Calculations on Ca substituting for La in fergusonite LaNbO4 (C2/c) (1 in 4) with BEEF-vdW (remark: doubtful: it includes the strain energy of another functional's geometry) yield an energy of substitution of 3.92 eV.

With HSE, we obtain for ordered BeSn0.5Si0.5As2 (I-4) a calculated E_gap of 1.35 eV.